perovskite RbTaO3, stress-free, space group Amm2, pseudocubic axes a ≤ b ≤ c by r2SCAN+rVV10 (remark: not checked against measurements; functionals disagree on whether it's polar; one mode may be slightly unstable) => average a-axis polar displacement of tantalum atoms 0.000 Å, mean Ta polar displacement ⟨u$_{b}$⟩ 0.061 Å, mean Ta polar displacement along the c axis 0.072 Å
perovskite compound KTaO$_{3}$, (001)-oriented film under +2% biaxial strain, Amm2 phase, pseudocubic axes with a ≤ b by DFT (PBEsol) (remark: not checked against measurements) => average a-axis polar displacement of tantalum atoms 0.105 Å, mean Ta polar displacement ⟨u$_{b}$⟩ 0.104 Å, mean Ta polar displacement along the c axis 0.000 Å
perovskite compound NaTaO$_{3}$, (001) film at -3% biaxial strain, space group Pna21, pseudocubic axes a ≤ b by DFT-LDA (remark: not checked against measurements) => average a-axis polar displacement of tantalum atoms 0.000 Å, mean Ta polar displacement ⟨u$_{b}$⟩ 0.000 Å, mean Ta polar displacement along the c axis 0.056 Å